Computed values

Formula, Space group, Case, Theory, Result
C2As2F12N2Te4, P2_1/c, 1 GPa, r²SCAN+D3(BJ), maximum first-shell bond length around carbon 1.155 Å; relative volume change -5.357 %
In2Ga3P4Sb, Cm, [010] axis strained uniaxially by +2.4%, PET-OMat-S (machine-learned potential), "strain energy per atom 3.754 meV/atom; σ (uniaxial, tension positive) 2.059 GPa"